According to r2SCAN, tetragonal praseodymium manganese silicide (PrMn$_{2}$Si$_{2}$) (I4/mmm, tetragonal) has a wavelength (dip in reflectance) of 410 nm and a reflectance (dip in reflectance) of 43 %.